DFT results

Q: What does r2SCAN+rVV10 shifted to the HSE06 gap give for C4H9NO4S (space group Pc)?
A: The direct-transition absorption onset at α = 1 × 10⁴ cm⁻¹ is 5.90 eV, the theoretical onset–gap separation (E_onset − E_gap) is 0.45 eV, the direct-transition absorption onset at α = 10 × 10⁴ cm⁻¹ is 7.22 eV, the direct absorption coefficient at 589 nm is 0.00 per μm and the η_max of an ideal 0.5 μm thick solar cell (direct transitions only) is 0.0 %.

Q: What does r2SCAN+rVV10 shifted to the HSE06 gap give for Sr3RaBr8 (space group I4/mmm)?
A: The direct-transition absorption onset at α = 1 × 10⁴ cm⁻¹ is 5.70 eV, the theoretical onset–gap separation (E_onset − E_gap) is 0.38 eV, the direct-transition absorption onset at α = 10 × 10⁴ cm⁻¹ is 6.29 eV, the direct absorption coefficient at 589 nm is 0.00 per μm and the η_max of an ideal 0.5 μm thick solar cell (direct transitions only) is 0.0 %.

Task: estimate the r2SCAN shifted to the HSE06 gap result for scandium zirconate (Sc4Zr3O12) (space group P1).
Answer: direct-transition absorption onset at α = 1 × 10⁴ cm⁻¹ 5.90 eV, theoretical onset–gap separation (E_onset − E_gap) 0.14 eV, direct-transition absorption onset at α = 10 × 10⁴ cm⁻¹ 6.16 eV, direct absorption coefficient at 589 nm 0.00 per μm and η_max of an ideal 0.5 μm thick solar cell (direct transitions only) 0.0 %

Q: What does r2SCAN+U+rVV10 shifted to the HSE06 gap give for RbLiFe2Br8 (space group C2/m)?
A: The direct-transition absorption onset at α = 1 × 10⁴ cm⁻¹ is 2.95 eV, the theoretical onset–gap separation (E_onset − E_gap) is 0.09 eV, the direct-transition absorption onset at α = 10 × 10⁴ cm⁻¹ is 3.21 eV, the direct absorption coefficient at 589 nm is 0.00 per μm and the η_max of an ideal 0.5 μm thick solar cell (direct transitions only) is 5.0 %.

Task: estimate the r2SCAN shifted to the HSE06 gap result for gadolinium fluoride sulfate (Gd(SO4)F) (space group Pnma).
Answer: direct-transition absorption onset at α = 1 × 10⁴ cm⁻¹ 8.03 eV, theoretical onset–gap separation (E_onset − E_gap) 0.12 eV, direct-transition absorption onset at α = 10 × 10⁴ cm⁻¹ 8.18 eV, direct absorption coefficient at 589 nm 0.00 per μm and η_max of an ideal 0.5 μm thick solar cell (direct transitions only) 0.0 %

Task: estimate the r2SCAN+rVV10 shifted to the HSE06 gap result for C12H18CuN4O4 (space group P2_1).
Answer: direct-transition absorption onset at α = 1 × 10⁴ cm⁻¹ 3.41 eV, theoretical onset–gap separation (E_onset − E_gap) 0.05 eV, direct-transition absorption onset at α = 10 × 10⁴ cm⁻¹ 4.50 eV, direct absorption coefficient at 589 nm 0.00 per μm and η_max of an ideal 0.5 μm thick solar cell (direct transitions only) 0.7 %

Q: What does r2SCAN+rVV10 shifted to the HSE06 gap give for SrSn2Br6·5H2O (space group C2/c)?
A: The direct-transition absorption onset at α = 1 × 10⁴ cm⁻¹ is 4.13 eV, the theoretical onset–gap separation (E_onset − E_gap) is 0.08 eV, the direct-transition absorption onset at α = 10 × 10⁴ cm⁻¹ is 4.20 eV, the direct absorption coefficient at 589 nm is 0.00 per μm and the η_max of an ideal 0.5 μm thick solar cell (direct transitions only) is 0.0 %.

Q: What does r2SCAN+rVV10 shifted to the HSE06 gap give for orthorhombic benzene (C6H6)?
A: The direct-transition absorption onset at α = 1 × 10⁴ cm⁻¹ is 5.53 eV, the theoretical onset–gap separation (E_onset − E_gap) is 0.16 eV, the direct-transition absorption onset at α = 10 × 10⁴ cm⁻¹ is 5.61 eV, the direct absorption coefficient at 589 nm is 0.00 per μm and the η_max of an ideal 0.5 μm thick solar cell (direct transitions only) is 0.0 %.

Q: What does r2SCAN shifted to the HSE06 gap give for RbNb3O12Te2 (space group Pbcm)?
A: The direct-transition absorption onset at α = 1 × 10⁴ cm⁻¹ is 4.19 eV, the theoretical onset–gap separation (E_onset − E_gap) is 0.33 eV, the direct-transition absorption onset at α = 10 × 10⁴ cm⁻¹ is 4.73 eV, the direct absorption coefficient at 589 nm is 0.00 per μm and the η_max of an ideal 0.5 μm thick solar cell (direct transitions only) is 0.0 %.

Task: estimate the r2SCAN+rVV10 shifted to the HSE06 gap result for PdAs2F12 (space group P-1).
Answer: direct-transition absorption onset at α = 1 × 10⁴ cm⁻¹ 4.35 eV, theoretical onset–gap separation (E_onset − E_gap) 0.05 eV, direct-transition absorption onset at α = 10 × 10⁴ cm⁻¹ 5.70 eV, direct absorption coefficient at 589 nm 0.00 per μm and η_max of an ideal 0.5 μm thick solar cell (direct transitions only) 0.0 %

Q: What does r2SCAN+rVV10 shifted to the HSE06 gap give for C14H4N4F6 (space group P-1)?
A: The direct-transition absorption onset at α = 1 × 10⁴ cm⁻¹ is 3.75 eV, the theoretical onset–gap separation (E_onset − E_gap) is 0.38 eV, the direct-transition absorption onset at α = 10 × 10⁴ cm⁻¹ is 3.87 eV, the direct absorption coefficient at 589 nm is 0.00 per μm and the η_max of an ideal 0.5 μm thick solar cell (direct transitions only) is 0.9 %.

Task: estimate the r2SCAN+U shifted to the HSE06 gap result for Ga2FeF9 (space group P-3m1).
Answer: direct-transition absorption onset at α = 1 × 10⁴ cm⁻¹ 5.70 eV, theoretical onset–gap separation (E_onset − E_gap) 0.34 eV, direct-transition absorption onset at α = 10 × 10⁴ cm⁻¹ 6.00 eV, direct absorption coefficient at 589 nm 0.00 per μm and η_max of an ideal 0.5 μm thick solar cell (direct transitions only) 0.0 %

Task: estimate the r2SCAN+rVV10 shifted to the HSE06 gap result for C16H11MnN4O3 (space group P-1).
Answer: direct-transition absorption onset at α = 1 × 10⁴ cm⁻¹ 3.50 eV, theoretical onset–gap separation (E_onset − E_gap) 0.05 eV, direct-transition absorption onset at α = 10 × 10⁴ cm⁻¹ 4.19 eV, direct absorption coefficient at 589 nm 0.00 per μm and η_max of an ideal 0.5 μm thick solar cell (direct transitions only) 0.8 %

Q: What does r2SCAN+rVV10 shifted to the HSE06 gap give for Na2CsSbCl6 (space group R3)?
A: The direct-transition absorption onset at α = 1 × 10⁴ cm⁻¹ is 4.57 eV, the theoretical onset–gap separation (E_onset − E_gap) is 0.09 eV, the direct-transition absorption onset at α = 10 × 10⁴ cm⁻¹ is 4.57 eV, the direct absorption coefficient at 589 nm is 0.00 per μm and the η_max of an ideal 0.5 μm thick solar cell (direct transitions only) is 0.0 %.

Q: What does r2SCAN shifted to the HSE06 gap give for SnMgLa2O6 (space group R-3)?
A: The direct-transition absorption onset at α = 1 × 10⁴ cm⁻¹ is 6.11 eV, the theoretical onset–gap separation (E_onset − E_gap) is 0.12 eV, the direct-transition absorption onset at α = 10 × 10⁴ cm⁻¹ is 6.30 eV, the direct absorption coefficient at 589 nm is 0.00 per μm and the η_max of an ideal 0.5 μm thick solar cell (direct transitions only) is 0.0 %.

Task: estimate the r2SCAN+rVV10 shifted to the HSE06 gap result for C8H9NO3 (space group P-1).
Answer: direct-transition absorption onset at α = 1 × 10⁴ cm⁻¹ 3.52 eV, theoretical onset–gap separation (E_onset − E_gap) 0.04 eV, direct-transition absorption onset at α = 10 × 10⁴ cm⁻¹ 3.60 eV, direct absorption coefficient at 589 nm 0.00 per μm and η_max of an ideal 0.5 μm thick solar cell (direct transitions only) 1.2 %

Q: What does r2SCAN shifted to the HSE06 gap give for BaNd2Sc2O7 (space group P42/mnm) (remark: 4f levels left out)?
A: The direct-transition absorption onset at α = 1 × 10⁴ cm⁻¹ is 5.83 eV, the theoretical onset–gap separation (E_onset − E_gap) is 0.67 eV, the direct-transition absorption onset at α = 10 × 10⁴ cm⁻¹ is 6.18 eV, the direct absorption coefficient at 589 nm is 0.00 per μm and the η_max of an ideal 0.5 μm thick solar cell (direct transitions only) is 0.0 %.

Q: What does r2SCAN+rVV10 shifted to the HSE06 gap give for IF3 (space group Pnma)?
A: The direct-transition absorption onset at α = 1 × 10⁴ cm⁻¹ is 3.75 eV, the theoretical onset–gap separation (E_onset − E_gap) is 0.16 eV, the direct-transition absorption onset at α = 10 × 10⁴ cm⁻¹ is 4.10 eV, the direct absorption coefficient at 589 nm is 0.00 per μm and the η_max of an ideal 0.5 μm thick solar cell (direct transitions only) is 0.4 %.

Q: What does r2SCAN+rVV10 shifted to the HSE06 gap give for calcium hexafluoroarsenate (Ca(AsF6)2) (space group P-4m2)?
A: The direct-transition absorption onset at α = 1 × 10⁴ cm⁻¹ is 8.75 eV, the theoretical onset–gap separation (E_onset − E_gap) is 0.75 eV, the direct-transition absorption onset at α = 10 × 10⁴ cm⁻¹ is 9.01 eV, the direct absorption coefficient at 589 nm is 0.00 per μm and the η_max of an ideal 0.5 μm thick solar cell (direct transitions only) is 0.0 %.

Q: What does r2SCAN+rVV10 shifted to the HSE06 gap give for Ag3NbF8 (space group C222)?
A: The direct-transition absorption onset at α = 1 × 10⁴ cm⁻¹ is 3.09 eV, the theoretical onset–gap separation (E_onset − E_gap) is 0.09 eV, the direct-transition absorption onset at α = 10 × 10⁴ cm⁻¹ is 3.47 eV, the direct absorption coefficient at 589 nm is 0.00 per μm and the η_max of an ideal 0.5 μm thick solar cell (direct transitions only) is 3.3 %.

Task: estimate the r2SCAN shifted to the HSE06 gap result for MgAlF5 (space group P212121).
Answer: direct-transition absorption onset at α = 1 × 10⁴ cm⁻¹ 9.91 eV, theoretical onset–gap separation (E_onset − E_gap) 0.17 eV, direct-transition absorption onset at α = 10 × 10⁴ cm⁻¹ 10.57 eV, direct absorption coefficient at 589 nm 0.00 per μm and η_max of an ideal 0.5 μm thick solar cell (direct transitions only) 0.0 %

Task: estimate the r2SCAN+U shifted to the HSE06 gap result for FeMgSi4O10 (space group P4/ncc).
Answer: direct-transition absorption onset at α = 1 × 10⁴ cm⁻¹ 5.52 eV, theoretical onset–gap separation (E_onset − E_gap) 1.09 eV, direct-transition absorption onset at α = 10 × 10⁴ cm⁻¹ 6.32 eV, direct absorption coefficient at 589 nm 0.00 per μm and η_max of an ideal 0.5 μm thick solar cell (direct transitions only) 0.0 %

Q: What does r2SCAN shifted to the HSE06 gap give for Tutton salt Rb2Cu(SO4)2·6H2O?
A: The direct-transition absorption onset at α = 1 × 10⁴ cm⁻¹ is 5.83 eV, the theoretical onset–gap separation (E_onset − E_gap) is 1.28 eV, the direct-transition absorption onset at α = 10 × 10⁴ cm⁻¹ is 9.86 eV, the direct absorption coefficient at 589 nm is 0.00 per μm and the η_max of an ideal 0.5 μm thick solar cell (direct transitions only) is 0.0 %.

Q: What does r2SCAN shifted to the HSE06 gap give for Hg2BaO2Cl2 (space group P4/mbm)?
A: The direct-transition absorption onset at α = 1 × 10⁴ cm⁻¹ is 3.78 eV, the theoretical onset–gap separation (E_onset − E_gap) is 0.75 eV, the direct-transition absorption onset at α = 10 × 10⁴ cm⁻¹ is 4.48 eV, the direct absorption coefficient at 589 nm is 0.00 per μm and the η_max of an ideal 0.5 μm thick solar cell (direct transitions only) is 0.6 %.